Compound; Symmetry; Functional; Result
hexagonal AuFeP (gold iron phosphide); #189; DFT (PBE); "electronic DOS in a window of about ±0.2 eV centered on the Fermi energy 0.830 states/eV per atom; spin polarization near the Fermi level -34.44 %; highest spin magnetic moment among all atomic sites 2.608 Bohr magnetons"
trigonal MoTaC2 (molybdenum tantalum carbide); #164; PBE+SOC; "electronic DOS in a window of about ±0.2 eV centered on the Fermi energy 0.583 states/eV per atom; ⟨vF⟩ 3.808 10⁵ m/s"